HSE06+D3(BJ) run on Sc2Te2S in R-3m (remark: doubtful: the gap is so narrow that the bands may be crossed or inverted) finished: calculated smallest direct gap = 1.213 eV
PET-MAD-S 1.6 (machine-learned potential) run on LuSc2InN in P4/mmm, no. 123 finished: formation energy = -1.3 eV/atom
PET-OMAD-S (machine-learned potential) run on InGa3BNP4 in Cm, no. 8 finished: bulk modulus = 95 GPa
PBEsol+D3(BJ) run on RbNaMg2As2 in P4mm finished: hole mass (harmonic mean over directions) = 0.585 m_e
LDA+SOC run on ordered Si0.5Ge0.25Sn0.25 in P3m1, no. 156 finished: calculated band gap = 0.0 eV
r2SCAN+D3(BJ) run on ordered TiS1.5Te0.5 in P3m1, no. 156 finished: density = 4.214 g/cm³, mean distance to the nearest neighbour = 2.472 Å, lattice constant a = 3.481 Å, lattice constant c = 12.00 Å, mean distance from the Ti site to its 6 nearest neighbours = 2.506 Å
PET-MAD-S 1.6 (machine-learned potential) run on In3NAs2 in P3m1, -2% biaxial strain in the (10-10) plane finished: volume = 23 Å³/atom
HSE06 run on CoPdSn2 in P-3m1, no. 164, keeping the CoCuSn2 lattice finished: calculated band gap = 0.0 eV
optB86b-vdW run on AgAu4Sn in F-43m, no. 216 finished: formation energy = 0.0 eV/atom
MACE-MPA-0 (machine-learned potential) run on Li2B2ZrO6 in R-3m, no. 166 finished: volume = 12 Å³/atom
PET-OMat-S (machine-learned potential) run on W2MoGeC4 in P3m1, no. 156, +0.5% (11-20) biaxial strain finished: volume = 13 Å³/atom
HSE06 run on ordered Mg0.6Zn0.2Cd0.2 in Imm2, no. 44 finished: volume = 21 Å³/atom
rigid-ion Morse (force field) run on Zn6ZrO8 in Fm-3m, no. 225 finished: bulk modulus = 139 GPa
AM05+SOC run on Sb3AlAs4 in P3m1, no. 156, keeping the In3AlAs4 lattice finished: density of states within about 0.2 eV of the Fermi level = 0.497 states/eV per atom
GGA-PBEsol run on GaAl2Sb3 in Pmn21, no. 31 finished: volume = 29 Å³/atom
SOGGA run on TiCo4Ag3 in I4/mmm, no. 139 finished: volume = 13 Å³/atom